Calculated properties

| Compound | Space group | Method | E_f [eV/atom] |
|---|---|---|---|
| HgPb2Cl4 | #12 | r²SCAN | -1.12 |